## chalcopyrite ZnSnP<sub>2</sub> (No. 122)
r²SCAN results
clamped-ion permittivity ε<sub>∞</sub> computed with the r2SCAN functional: 10.47
observed: electronic permittivity = 8.08 (chalcopyrite, 300 K)

## tetragonal CdZn<sub>3</sub>S<sub>4</sub> (No. 121), (110) surface plane
r2SCAN+rVV10 results
surface energy σ: 0.66 J/m2

## orthorhombic V<sub>10</sub>Ge<sub>3</sub>Si<sub>3</sub> (No. 42)
r²SCAN results
maximum magnetic moment on an individual atom: 0.74 Bohr magnetons
magnetic polarization J: 0.00 T
abs(P(E<sub>F</sub>)): 0.00 %
min(E<sub>non</sub>-FM) − E<sub>FM</sub>: -4 meV per magnetic atom

## Ba3TiNb4O15 (Pc)
r²SCAN results
mean atomic volume: 13.9 Å^3/atom